formula	system	functional	remark	entropy of reaction at 298 K and 1 bar [J/(mol K)]	ΣZPE(products) − ΣZPE(reactants) [kJ mol⁻¹]
vapor-phase oxidative addition (OA) step CoH(PF3)3 + NH3 → CoH2(NH2)(PF3)3	-	ωB97X-D3(BJ)	a species has a lower, rearranged form; the path may end in a higher isomer of the product; a species is a high-lying quintet, not what would really form	-111.2	-16.0
reaction of Sn(CH3O)Cl with CH3OH to form Sn(CH3O)2 and HCl in the gas phase	-	ωB97X-D3(BJ)	-	-16.7	-11.3
gas-phase abstraction SiH(N(CH3)2)3 + H → SiH(N(CH2)(CH3))(N(CH3)2)2 + H2	-	ωB97X-D3(BJ)	-	29.0	-9.1
gas-phase ligand exchange Rh(acac)(cod) + SiH(CH3)3 → RhH(cod) + Si(CH3)3(OC(CH3)(CHC(CH3)(O)))	acac: acetylacetonate, cod: 1,5-cyclooctadiene	ωB97X-D3(BJ)	-	42.8	-5.0